DFT results

Ba2SbZn in Fm-3m | r2SCAN | volume 36.0 Å³/atom
CaMg2Sb2 in P-3m1 | r2SCAN+rVV10 | computed band gap 1.14 eV